Calculated properties

Task: estimate the PET-MAD-S 1.6 (machine-learned potential) result for GeSi9C2 (Pmm2) (+2.4% uniaxial strain along [100]).
Answer: minimum optical phonon frequency ω_min at the Γ point (imaginary modes negative) 89.02 cm^-1

Task: estimate the SevenNet-0 (machine-learned potential) result for MgLaNi₂As₂ (P-3m1).
Answer: minimum optical phonon frequency ω_min at the Γ point (imaginary modes negative) 74.67 cm^-1

Q: What does DFT (r2SCAN) give for Hf₅Ag (P4/mmm)?
A: The minimum optical phonon frequency ω_min at the Γ point (imaginary modes negative) is 52.05 cm^-1.

Q: What does PET-MAD-S 1.6 (machine-learned potential) give for Na₂HfBr₆ (C2/m)?
A: The minimum optical phonon frequency ω_min at the Γ point (imaginary modes negative) is 34.13 cm^-1.

Task: estimate the EAM (force field) result for Co₂AlNi₂ (C2/m).
Answer: minimum optical phonon frequency ω_min at the Γ point (imaginary modes negative) 156.3 cm^-1

Q: What does DFT (PBEsol) give for BaSrY₂Se₆ (Cm)?
A: The minimum optical phonon frequency ω_min at the Γ point (imaginary modes negative) is 48.15 cm^-1, the mean high-frequency relative permittivity is 6.973 and the long-wavelength refractive index n∞ averaged over polarisation directions is 2.641.

Q: What does SevenNet-l3i5 (machine-learned potential) give for LaIn2BiTe4 (P2/m) (+2.4% biaxial strain in the (001) plane)?
A: The minimum optical phonon frequency ω_min at the Γ point (imaginary modes negative) is 19.55 cm^-1.

Task: estimate the PET-OMAD-S (machine-learned potential) result for Au5Cu (P4/mmm).
Answer: minimum optical phonon frequency ω_min at the Γ point (imaginary modes negative) 35.97 cm^-1

Task: estimate the DFT (PBEsol) result for TiNi₂ (Fd-3m).
Answer: minimum optical phonon frequency ω_min at the Γ point (imaginary modes negative) -39.38 cm^-1

Q: What does r2SCAN+D3(BJ) give for H3SBr (R3m) (+1.5% uniaxial strain along [1-100]) (remark: doubtful: it relaxed to a cell whose proportions differ from the given one's by over 8%)?
A: The minimum optical phonon frequency ω_min at the Γ point (imaginary modes negative) is 108.7 cm^-1.

Task: estimate the MACE-MPA-0 (machine-learned potential) result for CdZn4O5 (R3m) (+1% biaxial strain in the (0001) plane).
Answer: minimum optical phonon frequency ω_min at the Γ point (imaginary modes negative) 42.32 cm^-1

Q: What does PET-OMat-S (machine-learned potential) give for VPd₂Zn (P4/mmm)?
A: The minimum optical phonon frequency ω_min at the Γ point (imaginary modes negative) is 102.0 cm^-1.

Q: What does MACE-MPA-0 (machine-learned potential) give for ZrRuFeSn (F-43m) (+2.4% axial strain in the [110] direction)?
A: The minimum optical phonon frequency ω_min at the Γ point (imaginary modes negative) is 171.3 cm^-1.

Q: What does hybrid DFT (HSE06) give for Ti₂BP (P6₃/mmc)?
A: The minimum optical phonon frequency ω_min at the Γ point (imaginary modes negative) is 156.5 cm^-1.

Q: What does PET-OMat-S (machine-learned potential) give for Ca₄GeAs (P4/mmm)?
A: The minimum optical phonon frequency ω_min at the Γ point (imaginary modes negative) is 76.07 cm^-1.

Task: estimate the rVV10 result for MoSeTe (P-3m1).
Answer: minimum optical phonon frequency ω_min at the Γ point (imaginary modes negative) 21.14 cm^-1

Task: estimate the PET-OMat-S (machine-learned potential) result for Co₇Al (Fm-3m) (+0.75% axial strain in the [001] direction).
Answer: minimum optical phonon frequency ω_min at the Γ point (imaginary modes negative) 89.19 cm^-1

Task: estimate the DFT (r2SCAN) result for Na₄AuIBrCl (P2/m) (-1.6% axial strain in the [001] direction).
Answer: minimum optical phonon frequency ω_min at the Γ point (imaginary modes negative) 37.13 cm^-1, mean high-frequency relative permittivity 3.460 and long-wavelength refractive index n∞ averaged over polarisation directions 1.860

Task: estimate the PET-MAD-S 1.6 (machine-learned potential) result for In₅AlP₄As₂ (P3m1) (biaxially strained by +0.8% in the (0001) plane).
Answer: minimum optical phonon frequency ω_min at the Γ point (imaginary modes negative) 32.52 cm^-1

Task: estimate the HISS result for manganese monogermanide (MnGe) (P6/mmm) (remark: doubtful).
Answer: minimum optical phonon frequency ω_min at the Γ point (imaginary modes negative) 83.68 cm^-1

Q: What does DFT (r2SCAN) give for CsCuF₅ (Immm)?
A: The minimum optical phonon frequency ω_min at the Γ point (imaginary modes negative) is 66.26 cm^-1.

Q: What does r2SCAN+D3(BJ) give for Zr₂SnS₂Se₄ (P3m1) (-1.2% axial strain in the [11-20] direction)?
A: The minimum optical phonon frequency ω_min at the Γ point (imaginary modes negative) is 21.13 cm^-1.

Q: What does DFT (r2SCAN) give for In3Al2P4As (Imm2)?
A: The minimum optical phonon frequency ω_min at the Γ point (imaginary modes negative) is 55.44 cm^-1, the κl,avg (300 K) is 25.18 W/m-K and the orientation-averaged phonon thermal conductivity at 300 K for isotopically pure material is 25.25 W/m-K.

Q: What does DFT (PBEsol) give for D019 Fe₃Ga ((10-10) in-plane biaxial strain of +1.6%, no out-of-plane cell relaxation)?
A: The minimum optical phonon frequency ω_min at the Γ point (imaginary modes negative) is 133.6 cm^-1.

Q: What does DFT (r2SCAN) give for CaGe (Cmcm) (biaxially strained by -1.5% in the (001) plane)?
A: The minimum optical phonon frequency ω_min at the Γ point (imaginary modes negative) is 97.99 cm^-1.

Q: What does DFT (r2SCAN) give for VMnGa₂ (F-43m) (remark: doubtful: a missing or small moment may come from starting with too little spin, or none)?
A: The minimum optical phonon frequency ω_min at the Γ point (imaginary modes negative) is 145.2 cm^-1.

Q: What does DFT (r2SCAN) give for dititanium nitride (Ti₂N) (R-3m) (at the lattice parameters of Mo₂N)?
A: The minimum optical phonon frequency ω_min at the Γ point (imaginary modes negative) is 205.1 cm^-1.

Task: estimate the r2SCAN+D3(BJ) result for SOI₂ (P2₁/m) (at the lattice parameters of SOBr₂).
Answer: minimum optical phonon frequency ω_min at the Γ point (imaginary modes negative) 29.96 cm^-1

Q: What does DFT (PBEsol) give for CsYTeSe (R3m)?
A: The minimum optical phonon frequency ω_min at the Γ point (imaginary modes negative) is 55.87 cm^-1, the mean high-frequency relative permittivity is 6.471, the long-wavelength refractive index n∞ averaged over polarisation directions is 2.544 and the birefringence Δn (ne − no) is -0.280.

Task: estimate the DFT (PBEsol) result for Zn₃InGaS₆ (R3m).
Answer: minimum optical phonon frequency ω_min at the Γ point (imaginary modes negative) 36.21 cm^-1

Task: estimate the PET-MAD-S 1.6 (machine-learned potential) result for MgSrNF (R3m).
Answer: minimum optical phonon frequency ω_min at the Γ point (imaginary modes negative) 142.5 cm^-1

Q: What does DFT (PBEsol) give for ZrAu₄ (I4/m)?
A: The minimum optical phonon frequency ω_min at the Γ point (imaginary modes negative) is 80.21 cm^-1.